Calculations on H2 adsorbed on F-precovered Ir(211) with 14.6 F atoms per nm² (1.09 nm² cell) with rev-vdW-DF2 (remark: the layer has a lower arrangement that the search missed) yield a net Bader charge on the adsorbate of 0.01 e, a work function change on adsorption of 0.00 eV and a highest harmonic wavenumber of the adsorbate of 4282 cm-1.
Calculations on CH4 adsorbed on the CH3-precovered Si-terminated NbSi2(10-12) surface (7.8 CH3/nm²) (1.53 nm² cell) with rev-vdW-DF2 (remark: the surface itself rearranges; may include a further rebuilding of the surface) yield a net Bader charge on the adsorbate of 0.00 e, a work function change on adsorption of -0.01 eV and a highest harmonic wavenumber of the adsorbate of 3056 cm-1.
Calculations on SiH4 adsorbed on Ni/Si-terminated NiSi(111) precovered with 1.3 iPr-amd per nm² (1.54 nm² cell, iPr-amd: N,N'-diisopropylacetamidinate) with rev-vdW-DF2 (remark: an adsorbed state may be short-lived) yield a net Bader charge on the adsorbate of -0.03 e, a work function change on adsorption of 0.07 eV and a highest harmonic wavenumber of the adsorbate of 2176 cm-1.
With rev-vdW-DF2, we obtain for CH3NC(CH3)NCH adsorbed on the Co/Si-terminated CoSi2(110) surface a net Bader charge on the adsorbate of -1.85 e, a work function change on adsorption (one adsorbate per 1.21 nm²) of -0.93 eV and a highest harmonic wavenumber of the adsorbate of 3050 cm-1.
Calculations on SiH2Cl2 adsorbed on fluorinated monoclinic ZrO2(001), with 7.5 bridging F per nm² (coverage 0.93 per nm², intact) with r²SCAN+rVV10 (remark: at best metastable, as a reacted form is lower in r2SCAN+rVV10) yield a net Bader charge on the adsorbate of 0.05 e and a vacuum level shift on adsorption of -0.08 eV.
Calculations on SiH2Cl adsorbed on the silicon-terminated (112) face of tetragonal WSi2 already covered with 16.9 fluorine atoms per square nanometer (1.24 nm² cell) with rev-vdW-DF2 (remark: the surface itself rearranges; the layer rearranges into a lower form than its reference; the layer has a lower arrangement that the search missed; may include a further rebuilding of the surface) yield a net Bader charge on the adsorbate of 0.35 e, a work function change on adsorption of -0.54 eV and a highest harmonic wavenumber of the adsorbate of 2208 cm-1.
Calculations on HCO adsorbed on O-precovered Ru(0001) with 9.8 O atoms per nm² (1.02 nm² cell) with rev-vdW-DF2 yield a net Bader charge on the adsorbate of -0.35 e, a work function change on adsorption of -0.15 eV and a highest harmonic wavenumber of the adsorbate of 2917 cm-1.
With r²SCAN+rVV10, we obtain for AlHMe2 adsorbed on Si(111), with one H on each top Si atom (coverage 0.87 per nm², intact) a net Bader charge on the adsorbate of 0.05 e and a vacuum level shift on adsorption of 0.11 eV.
Calculations on AlH(EtCp) adsorbed on Al/Ru-terminated RuAl(110) with rev-vdW-DF2 (remark: an adsorbate's ring lies on the surface, and has nearly left its metal; some starts fell apart, so it may be short-lived) yield a net Bader charge on the adsorbate of 0.20 e, a work function change on adsorption (one adsorbate per 1.01 nm²) of -0.95 eV and a highest harmonic wavenumber of the adsorbate of 3075 cm-1.
With rev-vdW-DF2, we obtain for Ti(CH2)Cl3 adsorbed on the Si/Ti-terminated Ti5Si3(0001) surface (remark: the program warned about an electronic state) a net Bader charge on the adsorbate of -1.56 e, a work function change on adsorption (one adsorbate per 1.44 nm²) of 0.09 eV and a highest harmonic wavenumber of the adsorbate of 2862 cm-1.
Calculations on TaBr5 adsorbed on Al-terminated Al3Ta(110) precovered with 17.2 H per nm² (1.4 nm² cell) with rev-vdW-DF2 (remark: the surface itself rearranges; the layer rearranges into a higher form than its reference, and a lower one may exist; it may split as it lands; the search may have missed a lower arrangement of the layer; may include a further rebuilding of the surface) yield a net Bader charge on the adsorbate of -0.60 e, a work function change on adsorption of 0.64 eV and a highest harmonic wavenumber of the adsorbate of 233 cm-1.
With r²SCAN+rVV10, we obtain for PH3 on the GaAs(100)-(2×2):As-S dimer surface (coverage 0.78 per nm², intact) (remark: a bond of the surface opens) a net Bader charge on the adsorbate of 0.24 e and a vacuum level shift on adsorption of -0.43 eV.
Calculations on COOH adsorbed on Mo(110) precovered with 5.3 I per nm² (1.12 nm² cell) with rev-vdW-DF2 yield a net Bader charge on the adsorbate of -0.88 e, a work function change on adsorption of 0.06 eV and a highest harmonic wavenumber of the adsorbate of 3558 cm-1.
With rev-vdW-DF2, we obtain for CH3CCH3 adsorbed on tetragonal MoSi2(110) with mixed Mo/Si termination a net Bader charge on the adsorbate of -1.18 e, a work function change on adsorption (one adsorbate per 1.25 nm²) of -0.45 eV and a highest harmonic wavenumber of the adsorbate of 2960 cm-1.
With rev-vdW-DF2, we obtain for the SiCl adsorbate on the silicon-terminated (110) face of Mo3Si already covered by 14.8 additional silicon atoms per square nanometer (1.35 nm² cell) (remark: the layer has a lower arrangement that the search missed) a net Bader charge on the adsorbate of -0.13 e, a work function change on adsorption of 0.06 eV and a highest harmonic wavenumber of the adsorbate of 508 cm-1.
Calculations on Ti(NMe2)4 adsorbed on bare rutile SnO2(110) (coverage 0.78 per nm², intact) with r²SCAN+rVV10 (remark: at best metastable, as a reacted form is lower in r2SCAN+rVV10) yield a net Bader charge on the adsorbate of 0.36 e and a vacuum level shift on adsorption of -2.19 eV.
With rev-vdW-DF2, we obtain for Al(CH3)2 adsorbed on Al-terminated Al3Ti(110) precovered with 15.0 F per nm² (1.4 nm² cell) (remark: the surface itself rearranges; the layer has a lower arrangement that the search missed; may include a further rebuilding of the surface) a net Bader charge on the adsorbate of 0.93 e, a work function change on adsorption of -0.05 eV and a highest harmonic wavenumber of the adsorbate of 3013 cm-1.
With rev-vdW-DF2, we obtain for Rh(CO)2 adsorbed on I-precovered Rh(111) with 2.5 I atoms per nm² (1.57 nm² cell) (remark: a ligand is bound by another atom than usual) a net Bader charge on the adsorbate of -0.51 e, a work function change on adsorption of 0.14 eV and a highest harmonic wavenumber of the adsorbate of 1762 cm-1.
Calculations on SiH3(NMe2) adsorbed on Ge(111), with one Cl on each top Ge atom (coverage 0.80 per nm², intact) with r²SCAN+rVV10 yield a net Bader charge on the adsorbate of 0.07 e and a vacuum level shift on adsorption of -0.22 eV.
Calculations on Si0.5Ge0.5(100) with OH on each dimer's Si and H on its Ge, on alternate sides of the row, with adsorbed NO (coverage 0.82 per nm², intact) with r²SCAN+rVV10 (remark: one random arrangement of the alloy; at best metastable, as a reacted form is lower in r2SCAN+rVV10) yield a net Bader charge on the adsorbate of -0.17 e, a vacuum level shift on adsorption of 0.12 eV and a magnitude of the adsorbate's Hirshfeld spin moment of 0.96 μB.
Calculations on SiF2N(CH3)2 on Si-terminated HfSi(210) (b < c < a setting) with rev-vdW-DF2 yield a net Bader charge on the adsorbate of -0.71 e, a work function change on adsorption (one adsorbate per 1.07 nm²) of -0.12 eV and a highest harmonic wavenumber of the adsorbate of 3023 cm-1.
With rev-vdW-DF2, we obtain for IrF6 adsorbed on the mixed aluminum/iridium-terminated (110) face of IrAl already covered with 3.9 C2H5 species per square nanometer (1.02 nm² cell) a net Bader charge on the adsorbate of -2.31 e, a work function change on adsorption of 1.24 eV and a highest harmonic wavenumber of the adsorbate of 609 cm-1.
Calculations on GaEt3 adsorbed on bare AlN(10-10) (coverage 1.08 per nm², intact) with r²SCAN+rVV10 (remark: at best metastable, as a reacted form is lower in r2SCAN+rVV10) yield a net Bader charge on the adsorbate of -0.31 e and a vacuum level shift on adsorption of -0.78 eV.
Calculations on SiH3 adsorbed on Si-terminated TaSi2(10-12) precovered with 15.7 F per nm² (1.53 nm² cell) with rev-vdW-DF2 (remark: the surface itself rearranges; the layer rearranges into a lower form than its reference; the layer has a lower arrangement that the search missed; the search may have missed a lower arrangement of the layer; may include a further rebuilding of the surface) yield a net Bader charge on the adsorbate of 0.30 e, a work function change on adsorption of -0.18 eV and a highest harmonic wavenumber of the adsorbate of 2213 cm-1.